r2SCAN gives NdZn11 [No. 141] a C_abs/V of a small sphere in water (400–700 nm) of 7.6 μm²/μm³ and a C_abs/V of a small sphere in water (700–1350 nm) of 3.2 μm²/μm³.
r2SCAN+U+rVV10 predicts that Cs3MnCl7 [No. 127] has a Bader volume averaged over Cs sites of 37.6 Å³, a Bader volume averaged over Mn sites of 8.3 Å³ and a Bader volume averaged over Cl sites of 31.2 Å³.
r2SCAN gives Ca3ZnIn3Ge2 [P-62m] a magnitude of e²qQ/h at the Zn site of 0.977 MHz, a position of the highest-frequency peak in the zinc NQR spectrum of 0.293 MHz, a zz component of the In electric-field-gradient tensor in its principal axis system of -4.87 ×10²¹ V/m², a η of the EFG at In of 0.08, a magnitude of e²qQ/h at the In site of 91.0 MHz and a position of the highest-frequency peak in the indium NQR spectrum of 15.2 MHz.
r2SCAN+rVV10 predicts that AgCd2GaSe2S2 [No. 6] has an optical reflectivity R at 450 nm of 24 %, an optical reflectivity R at 550 nm of 23 %, an optical reflectivity R at 633 nm of 22 % and an optical reflectivity R at 650 nm of 22 %.
r2SCAN gives La2Rh2Sn3 [No. 12] a mean Bader effective charge QB of La of 1.39 e, a mean Bader effective charge QB of Rh of -1.11 e and a mean Bader effective charge QB of Sn of -0.19 e.
r2SCAN+U gives TbNi(SO4)(OH)3 [No. 19] a net non-4f magnetic moment of 2 μB per formula unit and a μ₀M (excl. 4f moments) of 0.17 T.
r2SCAN predicts that NiAs-type TiSb has a dNN(Ti–Sb) of 2.81 angstrom.
r2SCAN predicts that V2Pd6Au [No. 69] has a calculated E_gap of 0.00 eV.